First-principles data

Compound & Space group & System & Functional & Result \\
\hline
trigonal LaYS$_3$ & P3m1, #156 & - & GGA-PBE & elastic constant C$_{13}$ 48.82 GPa; elastic constant C$_{33}$ 63.99 GPa; elastic constant C$_{44}$ 35.81 GPa \\
monoclinic Pd$_2$Ni$_2$SiGe$_3$ & Pm, #6 & biaxially strained by -2% in the (001) plane & MACE-MPA-0 (machine-learned potential) & strain energy per atom 6.763 meV per atom; mean in-plane stress σ$_∥$ (positive = tensile) -3.804 GPa \\
hexagonal Na$_3$Li$_3$NiO$_4$ & P6$_3$mc, #186 & - & PBE+U & unit-cell parameter a 7.523 Å; lattice parameter c 5.345 Å \\
orthorhombic Pd$_4$GeSi$_3$ & Cmc2$_1$, #36 & - & GGA-PBE & volume 15.6 A^3/atom \\